First-principles data

CsGeSbI6 in P312, at 3 GPa by LAK => atomic volume 43 Å³ per atom
tetragonal SrMg2H6 in P4/mmm, no. 123, P = 4 GPa by MS2 => atomic volume 12 Å³ per atom